Computed values

rev-vdW-DF2//r²SCAN+rVV10 predicts that the etch step (*Ge)(*Si)(*SiF)GeF + F2(g) → (*Si)(*SiF)GeF2 + *GeF (F2 breaking the Ge-Ge back bond) on (2×1) Si0.5Ge0.5(100) with one fluorine atom chemisorbed on each atom of the surface dimers (reacting Ge with initial Ge–F 1.75 Å, Ge–Si 2.40 and 2.47 Å and Ge–Ge 2.43 Å, 2.43 Å bond cleaved, 1.22 nm² supercell) (remark: not checked against measurements; one random arrangement of the alloy) has a reaction energy (from the separated reactants to the product) of -5.37 eV. optB88-vdW//rev-vdW-DF2 gives the reaction CH3CH(CH3)NH2* → CH3CH(CH2)NH2* + H* on Al-terminated NiAl(100) (remark: not checked against measurements) a reaction energy (each species adsorbed separately) of -0.85 eV. RPBE//rev-vdW-DF2 predicts that the reaction cyclo[CH(O)CHCHCHCH]* → (Cp)* + O* on Cu(111) (remark: not checked against measurements) has a reaction energy (each species adsorbed separately) of -0.60 eV. RPBE//r²SCAN+rVV10 gives the reaction N-H* + TiF4 → N-TiF3* + HF (first ligand exchange) on TiN(111), with a full layer of NH in the places of the next N (0.93 nm² surface cell) (remark: not checked against measurements) a reaction energy (from the separated reactants to the separated products) of 0.34 eV, a reaction energy (from the separated reactants to the adsorbed products, before desorption) of 0.42 eV and a desorption energy of the gaseous product of -0.08 eV. optB88-vdW//rev-vdW-DF2 predicts that the reaction CH2C(CH)NH* → CH2C(CH)N* + H* on Al/Cu-terminated θ-CuAl2(101) (remark: not checked against measurements; a pose that displaces a surface atom is lower) has a reaction energy (each species adsorbed separately) of -0.47 eV. rev-vdW-DF2 predicts that the reaction N2O* → NO* + N* on Rh(111) precovered with 6.0 Cl per nm² (1.01 nm² cell) (remark: not checked against measurements) has a reaction energy (each species adsorbed separately) of -0.99 eV. r²SCAN+rVV10//rev-vdW-DF2 predicts that the reaction Si3H8* → SiH3SiH2SiH2* + H* on Si-terminated CoSi2(111) precovered with 3.6 CO per nm² (1.12 nm² cell) (remark: not checked against measurements) has a reaction energy (each species adsorbed separately) of -0.90 eV. r²SCAN+rVV10 predicts that the etch step *CoCl + *Cl → CoCl2(g) (the Co is an adatom, and takes Cl from the terrace) on Co(0001) at a terrace loading of 4.8 Cl/nm² (0.84 nm² surface cell) (remark: not checked against measurements) has a reaction energy (to the adsorbed products, before desorption) of 0.02 eV and a reaction energy (to the adsorbed product in its lowest form found) of -0.18 eV.